Calculations on yttrium replacing silicon (Y_Si) in 3C-silicon carbide (+1 charge state with 2 unpaired e⁻) with HSE06 hybrid DFT (remark: from a small supercell, whose images affect the defect strongly) yield an Y–C distance to the 3 nearest C neighbors of 2.21 Å, a radial force constant k_r between Y and each of its 3 nearest C neighbours of 8.7 eV/Å², an interatomic distance r(Y–C) to the 4th closest C atom of 2.22 Å and a k_stretch(Y–C) for the 4th nearest C of 10.5 eV/Å².